Simulation summary

compound	space group	system	theory	remark	conduction band minimum below the vacuum level [eV]
orthorhombic DySBr(0 1 3) slab	Pmmn, #59	top layer Br, then Dy, Br, 2 S, Dy and Br, from the bulk band edges	r2SCAN+rVV10	4f levels left out	3.80
MnRh2O4	Fd-3m	(100) surface, ending in half a plane of Mn over 2 O, from the bulk band edges	r2SCAN+U	-	3.23
orthorhombic Y3CoO6(1 1 0) slab	Cmc2_1, #36	top layer O, then Y, from the bulk band edges	r2SCAN+U	-	3.29
orthorhombic Ag3TaTe2Se2(1 0 0) slab	Cmm2, #35	top layer Te, then a half layer of Ag and AgTaSe2, from the bulk band edges	r2SCAN+rVV10	-	4.24
monoclinic Cu2ZnSiSe2S2(1 1 0) slab	C2, #5	top layer a half layer of Zn, then Se, from the bulk band edges	hybrid DFT (HSE06)	-	3.51
CsSmMnSe3	Cmcm	(011) surface, ending in Mn over Se, from the bulk band edges	r2SCAN+rVV10	4f levels left out	3.06
ZnPt(CN)4	P42/mcm	(111) surface, ending in half a plane of Pt over ZnCN, from the bulk band edges	DFT (r2SCAN)	-	3.45
trirutile-type nickel tantalate(0 0 1) slab	-	top layer a half layer of NiO2, then TaO2, from the bulk band edges	r2SCAN+U	-	3.23
rhombohedral BaNi3V2O8(OH)2(01-15) slab	R-3m, #166	top layer a half layer of Ni, then 2 O and O, from the bulk band edges	r2SCAN+U	-	3.21
BaLaBi2S6	P21/c	(001) surface, ending in Bi (out of BiS) over S, S (out of BiS), Ba, S, LaS, S, Bi, S, S, Bi, S, LaS, S, Ba and BiS, from the bulk band edges	r2SCAN+rVV10	-	3.10
trigonal BaSrAg2P2(10-11) slab	P-3m1, #164	top layer a half layer of Sr, then Ag, from the bulk band edges	hybrid DFT (HSE06)	-	1.62
Ag2MgInF7	Imma	(110) surface, ending in half a plane of F over F and 2 F, from the bulk band edges	DFT (r2SCAN)	-	4.99
Cd3Te2Se	Cc	(101) surface, ending in Cd over CdTe2Se, from the bulk band edges	hybrid DFT (HSE06)	-	4.39
tetragonal AgIn2AsS2(0 0 1) slab	I-4m2, #119	top layer a half layer of Ag, then S, from the bulk band edges	hybrid DFT (HSE06)	-	4.91
monoclinic Cu2HgSiTe3Se(1 1 -1) slab	Cm, #8	top layer a half layer of Hg, then Se, from the bulk band edges	hybrid DFT (HSE06)	-	4.28
Ge2TeSe	Pmc21	(100) surface, ending in GeTe over GeSe, from the bulk band edges	r2SCAN+rVV10	-	4.33